Crystal & Space group & Case & Method & Remark & Result \\
\hline
hydrogen-terminated 4H-SiC(000-1) surface & - & neutral As atom on Si's site, 0.98 nm² cell & r2SCAN+rVV10 & a state is metallic, and so sensitive to the k-mesh; a structure isn't fully relaxed; charges from the smooth valence density & Bader charge of the As atom (in the second atomic layer) 1.36 e \\
C40 MoSi$_{2}$ & - & As interstitial & r2SCAN & may be far off, from a poor partition & Bader charge of the As atom (defect charge -1) -1.40 e \\
3C-SiC & F-43m & As interstitial & r2SCAN & the guest may have taken a host atom's site & Bader charge of the As atom (defect charge +5) 1.48 e; Bader charge of the As atom (defect charge +2) -2.00 e; Bader charge of the As atom (defect charge +1) -1.97 e \\
Ge4Se3S & P-1 & interstitial As, an ordered alloy & r2SCAN+rVV10 & - & Bader charge of the As atom (defect charge +3) 0.60 e; Bader charge of the As atom (defect charge +1) -0.08 e; Bader charge of the As atom (defect charge -1) -0.11 e \\
bixbyite Sc$_{2}$O$_{3}$ & - & As interstitial & r2SCAN & - & Bader charge of the As atom (defect charge +5) 2.71 e; Bader charge of the As atom (defect charge +3) 1.83 e; Bader charge of the As atom (defect charge +1) 0.63 e \\
hexagonal CdS & - & substitutional As on the Cd site & r2SCAN+rVV10 & - & Bader charge of the As atom (defect charge +3) 1.20 e; Bader charge of the As atom (defect charge +2) 0.99 e; Bader charge of the As atom (defect charge +1) 0.93 e; Bader charge of the As atom (defect charge 0) 0.63 e \\
2H-MoSe2 & P63/mmc & interstitial As & r2SCAN+rVV10 & - & Bader charge of the As atom (defect charge +3) 0.79 e; Bader charge of the As atom (defect charge +2) 0.62 e; Bader charge of the As atom (defect charge -1) -0.18 e \\
H-covered GaN(0001)-2×2 with N adatoms & - & neutral As atom on N's site, 1.05 nm² cell & r2SCAN+rVV10 & - & Bader charge of the As atom (in an adatom's place) -0.39 e; Bader charge of the As atom (in the second atomic layer) -0.83 e; Bader charge of the As atom (in the fourth atomic layer) -1.00 e; Bader charge of the As atom (in the sixth atomic layer) -1.02 e \\
ferroelectric LiTaO3 & R3c & As on Ta's site & r2SCAN & - & Bader charge of the As atom (defect charge 0) 2.88 e; Bader charge of the As atom (defect charge -2) 1.88 e \\
2H-AlN & - & substitutional As on the N site & r2SCAN & this charge state isn't settled & Bader charge of the As atom (defect charge +3) -0.74 e \\
B20 RuSi & - & substitutional As on the Si site & r2SCAN & - & Bader charge of the As atom (defect charge +1) -0.01 e \\